Calculated properties

[rev-vdW-DF2] Ni(cyclo[C(CHCH3)CHCHCHCH])(EtCp) adsorbed on Al-terminated NiAl(100) (remark: a bond is so stretched that an adsorbate may be little more than its pieces): nearest-neighbour Ni_ads–Al_surf distance = 2.31 Å, minimum Ni(ads)-Ni(surf) bond distance = 2.63 Å, nearest-neighbour C_ads–Al_surf distance = 2.05 Å, length of the longest C-C bond within the adsorbed species = 1.57 Å, largest Ni-C bond length inside the adsorbate = 2.25 Å